LDA gives Nb2FeCo3 [R-3m, #166] a ρ of 9.66 g cm⁻³ and an electronic density of states at the Fermi level N(EF) of 1.47 per eV per atom.
r2SCAN+rVV10 predicts that Mg2GeTeBr4 [R-3m] has a ρ of 4.31 g cm⁻³, a ΔE vs. competing phases of 10 meV per atom and a cohesive energy per atom of 3.31 eV atom⁻¹.